Simulation summary

We ran DFT (PBEsol) on Hg2Zn2S3Se in P3m1 (remark: doubtful) and found that its elastic constant C44 is 16.50 GPa, its Poisson's ratio (Hill average) is 0.364, its longitudinal speed of sound in a polycrystal is 3.717 km/s, its transverse speed of sound in a polycrystal is 1.716 km/s and its elastic Debye temperature is 202.4 K.

When LuYO3 in P3m1 is calculated with MACE-MPA-0 (machine-learned potential), the elastic constant C44 is 83.50 GPa, the Poisson's ratio (Hill average) is 0.357, the longitudinal speed of sound in a polycrystal is 5.316 km/s, the transverse speed of sound in a polycrystal is 2.506 km/s and the elastic Debye temperature is 354.6 K.